* bismuth migration along the Si⁰–Si³⁺–O pathway in model A of the interface between (001) silicon and SiO2 (entry 1, with Si–Si bond length 2.39 Å and Si–O–Si bond angle 118°) under an applied strain of -1.5%: PET-MAD (a learned potential) reaction energy ΔE for the diffusion step -0.369 eV, hopping barrier 0.534 eV
* a Σ7 twist (111) grain boundary in Cu with its roomy atom taken out and its tight atom taken out: LDA (VASP, on a learned potential's structure) segregation energy per point defect -0.446 eV, boundary energy γ 1.17 J m-2
* oxygen on a monolayer of Re on Cu on Re(0001): HSE06 (our DFT code) O adatom adsorption energy (1/4 ML) -3.87 eV, adsorption energy of oxygen on increasing the coverage from 1/4 to 1/2 ML -3.71 eV, adsorption energy of oxygen on increasing the coverage from 1/2 to 1 ML -3.20 eV, adsorbate-induced work function change at 1/4 ML -0.26 eV
* C in a void of the film (site 1, with 3 Ti and 1 Ge as neighbours) at a contact of amorphous Ti0.50Ge0.50 on Ge, sample 2: r2SCAN (VASP, relaxed) E_seg relative to the bulk -0.68 eV, electron SBH shift 0.0318 eV, change in volume relative to the undoped structure 1.12 Å^3
* gallium impurity occupying germanium site 3 in plane 4, surrounded by 2 Ge and 2 Si, at an amorphous Ti0.50(Si,Ge)0.50 contact on Si0.5Ge0.5 (sample 1): HSE06 + spin-orbit coupling E_seg relative to the bulk -0.408 eV, electron SBH shift 0.874 eV
* (20-23) grain boundary in Ru with interstitial O at sites 1 and 3 and substitutional O at the loose site: PET-MAD (a learned potential) segregation energy per point defect -1.50 eV, boundary energy γ -0.871 J m-2, grain boundary excess volume 1.07 Å
* O adsorbed on monolayer Cd on Au(111) under +10.5% strain: PET-MAD (a learned potential) O adatom adsorption energy (1/4 ML) -2.77 eV, adsorption energy of oxygen on increasing the coverage from 1/4 to 1/2 ML -2.58 eV, adsorption energy of oxygen on increasing the coverage from 1/2 to 1 ML -0.799 eV, perpendicular O vibrational frequency at 1/4 ML 295 1/cm
* Ru(11-21) GB: LDA (Quantum ESPRESSO, on a learned potential's structure) boundary energy γ 1.09 J m-2
* substitutional In on Si site 1 (3 Ti and 3 Si neighbors) in the film of the amorphous Ti0.50Si0.50/Si contact (sample 15): r2SCAN (VASP, relaxed, spin orbit: False) E_seg relative to the bulk -1.59 eV, electron SBH shift -0.0339 eV, change in volume relative to the undoped structure 10.1 Å^3
* O adsorbed on monolayer Al on Ru(0001) under +3% strain: r2SCAN (our DFT code) O adatom adsorption energy (1/4 ML) -4.58 eV, adsorption energy of oxygen on increasing the coverage from 1/4 to 1/2 ML -4.68 eV, adsorbate-induced work function change at 1/4 ML 0.33 eV, perpendicular O vibrational frequency at 1/4 ML 474 1/cm
* a Σ11(113) grain boundary in Cu with S for its roomy atom, in a 3-fold cell: LDA (Quantum ESPRESSO, on a learned potential's structure) segregation energy per point defect -0.18 eV
* (10-14) grain boundary in Ru with interstitial S at site 1: r2SCAN (CP2K, on a learned potential's structure) RA product 0.5745 fΩ m²
* Σ13(320) molybdenum grain boundary containing a monovacancy at the small-volume site: PET-MAD (a learned potential) segregation energy per point defect -2.65 eV, boundary energy γ 1.68 J m-2, grain boundary excess volume 0.154 Å
* Ge hopping along Ge(for Si⁴⁺)-S(for O)-Si⁴⁺ in amorphous SiO2, model G (across 21: Si-O-Si 130°): PET-MAD (a learned potential) reaction energy ΔE for the diffusion step 1.26 eV, hopping barrier 1.58 eV
* oxygen on a monolayer of V on Ir(111): r2SCAN (our DFT code, free layers: 2, layers: 4) O adatom adsorption energy (1/4 ML) -6.05 eV, adsorption energy of oxygen on increasing the coverage from 1/4 to 1/2 ML -5.40 eV, adsorption energy of oxygen on increasing the coverage from 1/2 to 1 ML -4.22 eV, adsorbate-induced work function change at 1/4 ML -0.33 eV, perpendicular O vibrational frequency at 1/4 ML 527 1/cm
* Σ11(113) grain boundary in Mo with C at interstitial site 1, S at interstitial site 3 and a vacancy at the most open host site: r2SCAN (our DFT code, on a learned potential's structure, coarse mesh) segregation energy per point defect -1.15 eV, boundary energy γ 1.98 J m-2
* As replacing Si in atomic plane 1 of the interface between amorphous Ti0.50Si0.50 and Si (site 5, coordinated to 1 Ti and 4 Si, wide sample 6): PET-MAD (a learned potential, unrelaxed) E_seg relative to the bulk -0.0266 eV
* interfacial Si hop via Si⁰-Si³⁺-O in +2.4%-strained Si(001)/SiO2 (model A, entry #1, 2.39 Å Si-Si bond, 118° Si-O-Si angle): PET-MAD (a learned potential) reaction energy ΔE for the diffusion step 1.29 eV, hopping barrier 1.29 eV
* O-covered Ni(111) under a strain of +4%: the mean of r2SCAN and BEEF-vdW O adatom adsorption energy (1/4 ML) -2.55 eV, adsorption energy of oxygen on increasing the coverage from 1/4 to 1/2 ML -1.76 eV, adsorption energy of oxygen on increasing the coverage from 1/2 to 1 ML -0.373 eV, ΔE for exchanging the top two layers in the presence of oxygen 0.00 eV per atom
* substitutional S on Ge site 4 (2 Ti and 3 Ge neighbors) in layer 1 of the a-Ti0.50Ge0.50/Ge interface (sample 3): HSE06 + spin-orbit coupling E_seg relative to the bulk -2.20 eV, electron SBH shift -0.318 eV
* Cu Σ5(210) grain boundary with Si at interstitial site 1: PET-MAD (a learned potential) segregation energy per point defect -0.336 eV, boundary energy γ 0.595 J m-2, grain boundary excess volume 1.03 Å
* Pb hopping along Si¹⁺-Si¹⁺-O at a Si(110)/SiO2 interface, model D (entry 51: Si-Si 2.46 Å, Si-O-Si 149°): r2SCAN (CP2K, on a learned potential's structure) reaction energy ΔE for the diffusion step -0.524 eV, hopping barrier 0 eV
* substitutional P on Si site 8 of plane 5, with 4 Si nearest neighbors, in wide sample 1 of an amorphous Ti0.50Si0.50 contact to Si: HSE06 + spin-orbit coupling (our DFT code) E_seg relative to the bulk -0.304 eV, electron SBH shift -0.440 eV
* S_Ge at film site 8 of the a-Ti0.62(Si,Ge)0.38/Si0.5Ge0.5 contact (9-fold Ti coordination, sample 3): a tunnelling model on r2SCAN (VASP, relaxed) log₁₀[ρ_c/(Ω cm²)] -8.97